Compound	Space group	Theory	Result
Al1 Zn3	No. 12	r2SCAN	zinc 3d occupation number per atom 10; occupied Zn 3d band center relative to the Fermi level -7.92 eV; aluminum 3p occupation number per atom 3.1; occupied Al 3p band center relative to the Fermi level -4.40 eV
Bi1 Br6 K2 Rb1	No. 146	r2SCAN+rVV10	bismuth 6p occupation number per atom 2.0; bromine 4p occupation number per atom 5.6; band center ε_4p − E_VBM of occupied Br states -0.98 eV
Te1 Y2 Zn1	No. 63	r2SCAN+rVV10	yttrium 4d occupation number per atom 2.3; occupied Y 4d band center relative to the Fermi level -2.05 eV; zinc 3d occupation number per atom 9.9; occupied Zn 3d band center relative to the Fermi level -7.04 eV; tellurium 5s occupation number per atom 1.6; occupied Te 5s band center relative to the Fermi level -12.35 eV
C₁₆H₁₂CuN₈	No. 15	r2SCAN+rVV10	hydrogen 1s occupation number per atom 0.7; band center ε_1s − E_VBM of occupied H states -5.68 eV
Ca2(OH)2BrCl	P3m1	r2SCAN	chlorine 3p occupation number per atom 5.8; band center ε_3p − E_VBM of occupied Cl states -1.97 eV
Si3 Y1	No. 63	r2SCAN	yttrium 4d occupation number per atom 2.3; occupied Y 4d band center relative to the Fermi level -2.58 eV; silicon 3p occupation number per atom 2.7; occupied Si 3p band center relative to the Fermi level -3.24 eV
Bi1 Cd1 Se3 Tl1	No. 11	r2SCAN+rVV10	cadmium 4d occupation number per atom 10; band center ε_4d − E_VBM of occupied Cd states -8.16 eV; selenium 4p occupation number per atom 4.7; band center ε_4p − E_VBM of occupied Se states -1.92 eV
Cr2 Eu2 O7	No. 12	r2SCAN+U	oxygen 2p occupation number per atom 4.8; occupied O 2p band center relative to the Fermi level -4.10 eV
La2Ni4Si3P	P4mm	r2SCAN	lanthanum 5d occupation number per atom 2.4; occupied La 5d band center relative to the Fermi level -2.95 eV; lanthanum 4f occupation number per atom 0.2; occupied La 4f band center relative to the Fermi level -2.25 eV; nickel 3d occupation number per atom 8.9; occupied Ni 3d band center relative to the Fermi level -2.14 eV
C₇H₉CuNO₇P₂	No. 2	r2SCAN+rVV10	nitrogen 2p occupation number per atom 3.4; band center ε_2p − E_VBM of occupied N states -7.01 eV; hydrogen 1s occupation number per atom 0.6; band center ε_1s − E_VBM of occupied H states -6.26 eV; copper 3d occupation number per atom 9.2; band center ε_3d − E_VBM of occupied Cu states -1.96 eV
Br2 O2 Sc1 V1	No. 25	r2SCAN+U+rVV10	scandium 3d occupation number per atom 1.3; band center ε_3d − E_VBM of occupied Sc states -3.81 eV; vanadium 3d occupation number per atom 3.2; band center ε_3d − E_VBM of occupied V states -2.24 eV; oxygen 2p occupation number per atom 5.0; band center ε_2p − E_VBM of occupied O states -4.12 eV
Cu1 Ga3 Ni12	No. 123	r2SCAN	gallium 4p occupation number per atom 2.5; occupied Ga 4p band center relative to the Fermi level -4.38 eV
ScNbCo2	P4/mmm	r2SCAN	scandium 3d occupation number per atom 1.9; occupied Sc 3d band center relative to the Fermi level -1.93 eV; niobium 4d occupation number per atom 4.4; occupied Nb 4d band center relative to the Fermi level -2.60 eV; cobalt 3d occupation number per atom 7.8; occupied Co 3d band center relative to the Fermi level -2.34 eV
Ag4 Al1 La1	No. 216	r2SCAN	lanthanum 5d occupation number per atom 2.3; band center ε_5d − E_VBM of occupied La states -2.69 eV; lanthanum 4f occupation number per atom 0.2; band center ε_4f − E_VBM of occupied La states -1.77 eV; silver 4d occupation number per atom 9.8; band center ε_4d − E_VBM of occupied Ag states -5.00 eV
Ba3MgGa3	P63/mmc	r2SCAN	barium 5p occupation number per atom 6.0; occupied Ba 5p band center relative to the Fermi level -13.93 eV; gallium 4s occupation number per atom 1.4; occupied Ga 4s band center relative to the Fermi level -5.71 eV; gallium 4p occupation number per atom 2.9; occupied Ga 4p band center relative to the Fermi level -1.47 eV
As2 Pd7 Zr1	No. 139	r2SCAN	arsenic 4p occupation number per atom 3.5; occupied As 4p band center relative to the Fermi level -4.94 eV
Cl6 Na1 Sr2 Tl1	No. 146	r2SCAN+rVV10	thallium 6s occupation number per atom 2.0; band center ε_6s − E_VBM of occupied Tl states -2.82 eV; thallium 6p occupation number per atom 0.8; chlorine 3p occupation number per atom 5.7; band center ε_3p − E_VBM of occupied Cl states -1.65 eV
K1 Lu1 O8 S2	No. 148	r2SCAN	sulfur 3p occupation number per atom 1.2; band center ε_3p − E_VBM of occupied S states -6.00 eV; oxygen 2p occupation number per atom 4.9; band center ε_2p − E_VBM of occupied O states -2.65 eV
Ag3 Au1 Ba2 Sb4	No. 115	r2SCAN+rVV10	antimony 5s occupation number per atom 1.8; occupied Sb 5s band center relative to the Fermi level -9.37 eV; antimony 5p occupation number per atom 4.0; occupied Sb 5p band center relative to the Fermi level -2.81 eV
Pd1 Si3 Y2	No. 191	r2SCAN	yttrium 4d occupation number per atom 2.1; occupied Y 4d band center relative to the Fermi level -2.67 eV; palladium 4d occupation number per atom 9.3; occupied Pd 4d band center relative to the Fermi level -4.14 eV; silicon 3p occupation number per atom 3.0; occupied Si 3p band center relative to the Fermi level -3.66 eV
Cr1 Ir2 Mo1	No. 123	r2SCAN	molybdenum 4d occupation number per atom 5.2; occupied Mo 4d band center relative to the Fermi level -3.06 eV; chromium 3d occupation number per atom 4.9; occupied Cr 3d band center relative to the Fermi level -2.03 eV; iridium 5d occupation number per atom 7.9; occupied Ir 5d band center relative to the Fermi level -3.35 eV
Au2 Ni1 O6 Zn1	No. 15	r2SCAN+U	oxygen 2p occupation number per atom 5.0; occupied O 2p band center relative to the Fermi level -3.43 eV
pseudo-orthorhombic CAS2	-	r2SCAN	aluminum 3p occupation number per atom 0.7; band center ε_3p − E_VBM of occupied Al states -3.39 eV; silicon 3p occupation number per atom 0.9; band center ε_3p − E_VBM of occupied Si states -3.89 eV; oxygen 2p occupation number per atom 5.2; band center ε_2p − E_VBM of occupied O states -2.31 eV
Au2 Ca2 Ga3 Mg1	No. 8	r2SCAN	gold 5d occupation number per atom 9.6; occupied Au 5d band center relative to the Fermi level -5.21 eV; gallium 4s occupation number per atom 1.4; occupied Ga 4s band center relative to the Fermi level -6.25 eV; gallium 4p occupation number per atom 2.8; occupied Ga 4p band center relative to the Fermi level -2.67 eV
Ag8 Au1 Ca3	No. 160	r2SCAN	silver 4d occupation number per atom 9.9; occupied Ag 4d band center relative to the Fermi level -5.06 eV; gold 5d occupation number per atom 9.8; occupied Au 5d band center relative to the Fermi level -4.01 eV
Ba2 Fe1 In1 O5	No. 36	r2SCAN+U	indium 5p occupation number per atom 0.8; band center ε_5p − E_VBM of occupied In states -2.51 eV; oxygen 2p occupation number per atom 5.2; band center ε_2p − E_VBM of occupied O states -1.56 eV
P4 Sc8 Se3	No. 12	r2SCAN	scandium 3d occupation number per atom 1.9; occupied Sc 3d band center relative to the Fermi level -2.91 eV; phosphorus 3p occupation number per atom 4.1; occupied P 3p band center relative to the Fermi level -3.37 eV; selenium 4p occupation number per atom 4.7; occupied Se 4p band center relative to the Fermi level -4.99 eV
Pd12InGa3	P4/mmm	r2SCAN	gallium 4s occupation number per atom 1.2; occupied Ga 4s band center relative to the Fermi level -6.48 eV; gallium 4p occupation number per atom 1.9; occupied Ga 4p band center relative to the Fermi level -3.83 eV
Co2 Pt1 S4	No. 227	r2SCAN	cobalt 3d occupation number per atom 7.7; occupied Co 3d band center relative to the Fermi level -2.00 eV; platinum 5d occupation number per atom 8.6; occupied Pt 5d band center relative to the Fermi level -3.52 eV; sulfur 3p occupation number per atom 4.4; occupied S 3p band center relative to the Fermi level -4.63 eV
Au9 Bi2 Sr1	No. 166	r2SCAN	gold 5d occupation number per atom 9.8; occupied Au 5d band center relative to the Fermi level -4.40 eV; bismuth 6s occupation number per atom 2.0; occupied Bi 6s band center relative to the Fermi level -10.85 eV; bismuth 6p occupation number per atom 3.3; occupied Bi 6p band center relative to the Fermi level -3.10 eV
LiNbRuSn	F-43m	r2SCAN	niobium 4d occupation number per atom 4.3; band center ε_4d − E_VBM of occupied Nb states -2.06 eV; ruthenium 4d occupation number per atom 7.5; band center ε_4d − E_VBM of occupied Ru states -2.33 eV; tin 5s occupation number per atom 1.2; band center ε_5s − E_VBM of occupied Sn states -8.27 eV
Lu1 O19 Ta7	No. 188	r2SCAN	lutetium 5d occupation number per atom 1.0; band center ε_5d − E_VBM of occupied Lu states -2.76 eV; lutetium 4f occupation number per atom 14; band center ε_4f − E_VBM of occupied Lu states -2.62 eV; tantalum 5d occupation number per atom 2.3; band center ε_5d − E_VBM of occupied Ta states -3.78 eV